DFT results

Ta8Al (space group I4/mmm) / r2SCAN meta-GGA / volume: 17.8 Å³/atom